Computed values

At the HSE06 level, interstitial oxygen near the interface between amorphous SiO2 and the underlying amorphous InGaZnO4 (1.2 Å into the amorphous InGaZnO4 from interface 1, bonded to 1 In + 1 O at charge +2, bonded to 2 Ga + 1 In at charge -2) (remark: one site in one model; the glass itself may hold the carrier; the defect moves or rebonds away from this site; not converged with the cell's size; this method missed its lab check) shows a (0/-2) charge transition level above the VBM of amorphous InGaZnO4 of 1.97 eV, an E_C − E_t (0/-2, a-InGaZnO4) of 0.65 eV, a (0/-2) charge transition level above the VBM of amorphous SiO2 of 2.35 eV and an E_C − E_t (0/-2, a-SiO2) of 5.13 eV.